Calculated properties

## one Br atom on ML h-BN (freestanding, no defects)
transition-state theory on r²SCAN+rVV10 results
remark: not checked against measurements; bonds of the sheet break open; the atom probably desorbs more easily than it passes; rough, by a factor of ten or more; no tunnelling
log₁₀ of the rate in s⁻¹ of crossing the membrane's permeation barrier from the landing site (T = 25 °C): -168.0
log10 of the prefactor for crossing the barrier through the sheet in s⁻¹ (from where it lands, 25 °C): 11.0
log₁₀ of the rate in s⁻¹ of crossing the membrane's permeation barrier from the landing site (T = 400 °C): -68.2
log10 of the prefactor for crossing the barrier through the sheet in s⁻¹ (from where it lands, 400 °C): 11.1

## electron-impact fragmentation of FeF2(CO)3 gas into the cation FeF(CO)3⁺ and the atomic anion F⁻
PBE0-D3(BJ)//ωB97X-D3(BJ) results
remark: not checked against measurements
0 K thermochemical threshold energy: 8.19 eV

## gas-phase dissociation SiH3Ph → SiH2Ph + H
ωB97M-V//ωB97X-D3(BJ) results
remark: not checked against measurements
ΔE_diss(0 K): 3.86 eV

## alpha-Ga2O3 (R-3c), C dopant on a Ga site, q = +1, C relaxed off-site, no electron–phonon scattering, defect density 1e20 cm⁻³
HSE06 (partly with r²SCAN force constants) + T-matrix and Boltzmann transport results
remark: the same calculation in r2SCAN missed its lab check on dopants that give free carriers; the defect's scattering is probably a little low
κ_lat perpendicular to c at room temperature: 11.5 W m-1 K-1
phonon thermal conductivity parallel to the c-axis at room temperature: 12.7 W m-1 K-1

## free pair of neutral manganese and yttrium atoms, ΔE = E_pair − ΣE_atom, lowest electronic state identified
scalar-relativistic LDA results
remark: not checked against measurements
interaction energy ΔE_int at 0.6 Å: 897.8 eV
interaction energy ΔE_int at 0.7 Å: 521.2 eV
interaction energy ΔE_int at 0.8 Å: 294.5 eV
interaction energy ΔE_int at 0.9 Å: 168.6 eV
interaction energy ΔE_int at 1 Å: 98.49 eV
interaction energy ΔE_int at 1.1 Å: 57.91 eV

## dissociative electron ionisation of an isolated SiH2I2 molecule giving neutral SiHI2, H⁺ and 2 outgoing electrons
PBE0-D3(BJ)//ωB97X-D3(BJ) results
remark: not checked against measurements
0 K thermochemical threshold energy: 17.11 eV

## a-Ga-Zn-O (cation ratio Ga:Zn = 2:1), O atom (of a hydroxyl; neighbours Ga at 1.95 Å (which has 5 O), Zn at 2.10 Å (4 O), Zn at 2.10 Å (5 O); H at 1.000 Å; 1.0 Å from the defect) at interstitial H (charge +1; as a hydroxyl; nearest metals Ga at 2.4 Å, Zn at 2.5 Å, Zn at 2.5 Å, Ga at 2.7 Å and Ga at 2.8 Å)
HSE06 ΔSCF on r²SCAN geometries results
remark: a learned potential made the glass; without the cell's charged background, about 0.2 eV higher per unit of positive charge
ΔBE(O 1s) relative to the O mean in the defect-free film: 1.66 eV

## elementary step *Al(Me-amd)Cl2 → *Al(Me-amd)Cl + *Cl on Al3Sc(111) (Al/Sc-terminated), Me-amd: N,N'-dimethylacetamidinate
optB88-vdW//rev-vdW-DF2 results
remark: the same calculation in rev-vdW-DF2 missed its lab check; a pose with a barely broken bond is lower; an earlier saddle may be higher; the top lies below the separated reactants or products
forward barrier E_a,fwd, referenced to the adsorbed reactant: -0.06 eV

## gas-phase reaction ReCp(CO)3 → ReCp(CO)2 + CO
ωB97M(2)//PBE0-D3(BJ) results
remark: not checked against measurements
BDE at 298 K: 290.2 kJ mol⁻¹

## S on the Al site at the (101)[010] symmetric tilt grain boundary in θ-CuAl2, Al-site substitution at the loosest site, GB area per solute 0.92 nm²
r²SCAN results
remark: not checked against measurements; a lower structure of the clean boundary exists
energy of the segregated solute minus that of the solute on a substitutional site in bulk CuAl2: -0.46 eV

## SiHBr2 adsorbed on Si-terminated TiSi(210) (axes b < c < a)
rev-vdW-DF2 results
remark: this method missed its lab check
formation energy taking HBr(g), SiH4(g) and H2(g) as reference states: -3.22 eV

## Zr(NEt2)4 adsorbed on hydroxylated α-Al2O3(0001), with 15.3 bridging OH per nm², coverage 0.73 per nm², intact
rev-vdW-DF2//r²SCAN+rVV10 results
remark: not checked against measurements
ΔE_ads (negative means binding): -0.97 eV

## sinoite (Si2ON2), Ni dopant on a Si site
DD-RSH-CAM results
nearest-neighbor Ni-O distance (charge state +2): 1.83 Å
off-center displacement of Ni (charge state +2): 0.27 Å
nearest-neighbor Ni-O distance (charge state +1): 1.78 Å
off-center displacement of Ni (charge state +1): 0.20 Å
nearest-neighbor Ni-O distance (charge state 0): 1.75 Å
off-center displacement of Ni (charge state 0): 0.13 Å

## Zn in place of one Al atom 4.0 Å below the Al-terminated Al3Ti(110) surface
r²SCAN+rVV10 on rescaled rev-vdW-DF2 geometries results
remark: the same calculation in rev-vdW-DF2 missed its lab check on pure metals
substitution energy E_sub (Zn on the Al site, elemental solid reference states): 0.60 eV

## amorphous InGaZnO4 of low density (5.24 g/cm³), O atom (bonded to 1 In, 1 Ga and 2 Zn; 3.48 Å from the defect) at interstitial H (charge +1; as a hydroxyl; nearest metals Ga at 2.5 Å, Ga at 2.6 Å, Zn at 2.6 Å, In at 2.7 Å and Ga at 2.9 Å)
r²SCAN results
remark: not checked against measurements; a learned potential made the glass; without the cell's charged background, about 0.2 eV higher per unit of positive charge; with the core hole its sign may differ
O 1s binding energy shift without final-state effects, relative to the O average in the defect-free film: 0.41 eV
defect-induced initial-state shift in the O 1s binding energy of the same atom: 0.10 eV

## cubic Sc2O3 (Ia-3), S on O's site
r²SCAN results
nearest-neighbor S-O distance (charge state +6): 1.50 Å
off-center displacement of S (charge state +6): 1.77 Å
nearest-neighbor S-O distance (charge state +4): 1.61 Å
off-center displacement of S (charge state +4): 1.82 Å
nearest-neighbor S-O distance (charge state +2): 1.69 Å
off-center displacement of S (charge state +2): 0.78 Å

## homogeneous gas reaction in which SiH(CH3)3 and Al(CH3)3 swap ligands to yield Si(CH3)4 and AlH(CH3)2
transition-state theory with Eckart tunneling on r²SCAN-D4//ωB97X-D3(BJ) results
remark: not checked against measurements
log10 k_HPL at 100 °C (k in cm³/molecule/s): -27.1
log10 k_HPL at 200 °C (k in cm³/molecule/s): -24.6
log10 k_HPL at 300 °C (k in cm³/molecule/s): -22.9
log10 k_HPL at 400 °C (k in cm³/molecule/s): -21.7

## the aqueous conversion of [Fe(C2H3N3)2(H2O)4]³⁺ (octahedral, sextet, ligand bound by 2 ring N, protonated at ring N ×2) to [Fe(C2H3N3)(C2H4N3)(OH)(H2O)3]³⁺ (octahedral, sextet, ligand bound by 2 ring N, protonated at ring N ×3), balanced by liquid water; ligand, in any protonation state: 1,2,4-triazole
r²SCAN-D4/SMD//B3LYP-D4 with no outer waters results
remark: not checked against measurements
change in standard Gibbs free energy at 25 °C: -10.5 kJ mol⁻¹

## interstitial O in amorphous In-Ga-Zn-O with an In:Ga:Zn atomic ratio of 1:3:6, site where the 0 charge state forms a peroxide anion, each O coordinated to two Zn, at 1.96 and 1.98 Å for one O and 2.01 and 2.07 Å for the other
HISS results
remark: a learned potential made the glass; not checked against measurements, and a related check on crystals missed; a single hole may be bound too weakly; one site in one model
double acceptor level (−1/−2) below E_c: 1.87 eV
double acceptor level (−1/−2) above E_v: 1.75 eV

## NbP (I4_1md), isolated [110] wire in vacuum, 0.93 nm in diameter,, Nb10P10 per period, 20 atoms in total
PBEsol + non-self-consistent spin-orbit coupling on rescaled r²SCAN geometries results
remark: partly reconstructed from the ideal cut; functionals differ widely on its moments
density of states at the Fermi level: 0.788 states/(eV atom)

## the reaction W(CH3)* → W(CH2)* + H* on Si-terminated tetragonal WSi2(112)
optB88-vdW//rev-vdW-DF2 results
remark: the same calculation in rev-vdW-DF2 missed its lab check; the barrier may be too low, as DFT didn't follow the whole path
forward barrier E_a,fwd, referenced to the adsorbed reactant: 0.78 eV

## one HCl molecule on a freestanding h-BN monolayer with one hydrogen-passivated nanopore (a six-atom hexagon removed, 6 rim atoms, one H per rim atom)
r²SCAN+rVV10 results
remark: r2SCAN+rVV10 missed its lab check on the few such cases measured
permeation TS energy (gas-phase reference): 1.81 eV
ΔE_ads in the physisorption well (negative when bound): -0.256 eV
energy barrier E_b for crossing the membrane from the physisorption well: 2.07 eV

## CoSi (P2_13), isolated [110] wire in vacuum, 0.42 nm in diameter,, wire stoichiometry Co4Si4, 8 atoms in the 1D unit cell, temperature 300 K, axial current flow
RPBE on rescaled r²SCAN geometries results
remark: not checked against measurements; partly reconstructed from the ideal cut; gapped, so only thermal carriers conduct and the value is very unsure; another spin state competes
conductance in the ballistic limit: 0.103 G₀
specific ballistic conductance G_b/A: 0.0567 ×10¹⁵ S/m²
per-area ballistic conductance ratio (G/A)/(G/A)_bulk: 0.751
conductivity normalised by its bulk value at the same constant τ: 0.334

## NiCl2(10-14), reaction Ni* + CO(g) → Ni(CO)* at a top Ni atom (originally bonded to 5 Cl), 1.44 nm² cell
RPBE//r²SCAN+rVV10 results
remark: not checked against measurements
ligand uptake energy (negative = exothermic): -0.38 eV

## electron-attachment-induced cleavage of vapor-phase NbF5(AsH3) into neutral NbF4(AsH3) and the atomic fluorine anion
r²SCAN-D4//ωB97X-D3(BJ) results
remark: not checked against measurements
0 K thermochemical threshold energy: 2.27 eV

## Mo–CH2CHCCH2 bond cleavage in adsorbed Mo(CH2CHCCH2), giving Mo* + CH2CHCCH2*, on Mo(110)
RPBE//rev-vdW-DF2 results
remark: this method puts whole depositions too far uphill; a bond is so stretched that an adsorbate may be little more than its pieces
reaction energy E_rxn, non-interacting separate adsorbates: -0.44 eV

## dissociation of adsorbed CH3CH2OH into adsorbed CH2CH2OH and H on Cu(111)
rev-vdW-DF2 results
r(C···H) of the scissile bond in the transition structure: 1.72 Å
magnitude of the TS imaginary frequency with the slab atoms held fixed: 878 cm^-1
net Bader charge of the adsorbate at the transition state: -0.22 e
ZPE correction to the forward barrier: -0.17 eV

## a-In-Ga-O (cation ratio In:Ga = 1:1), O atom (bonded to 1 In and 2 Ga; 3.17 Å from the defect) at an O vacancy (charge +2; the missing O was bonded to 2 In and 1 Ga; nearest metals In at 2.1 Å, Ga at 2.5 Å, In at 2.6 Å, In at 3.2 Å and In at 3.3 Å)
LAK on r²SCAN geometries results
remark: such values missed their lab check; a learned potential made the glass; includes a lasting rearrangement of the glass
C_Q (e²qQ/h) of ¹⁷O: 5.32 MHz

## excess Ru atom in non-crystalline HfAl2O5, electron chemical potential at midgap
DD-PBE0 on r²SCAN geometries results
remark: not checked against measurements; a learned potential made the glass
lowest-energy charge state: 2 e

## gas-phase dissociative ionization e⁻ + TaCl2(OEt) → TaCl(OEt)⁺ + Cl + 2 e⁻
B2GP-PLYP-D3(BJ)//ωB97X-D3(BJ) results
remark: not checked against measurements; a ground state's spin is unsure
0 K thermochemical threshold energy: 11.78 eV

## EI fragmentation of gaseous Rh(NO) to Rh⁺ (Rh(NO) + e⁻ → Rh⁺ + NO + 2e⁻)
B2GP-PLYP-D3(BJ)//ωB97X-D3(BJ) results
remark: not checked against measurements; an atom's spin-orbit lowering may be too small
0 K thermochemical threshold energy: 10.69 eV

## α-Ti (P63/mmc), Ag on Ti's site next to a vacancy of Ti, in the lowest form on its migration path
GGA-PBEsol results
remark: a rival form or path lies close; this method missed its lab check
relaxation volume: -7.3 Å3